Computed values

Formula  Space group  Method  HSE06 adsorption energy of F [eV]
(001) O7 Sr3 Zr2 surface  I4/mmm, no. 139  the study of adsorption in HSE06 (starting from r²SCAN's structures)  0.74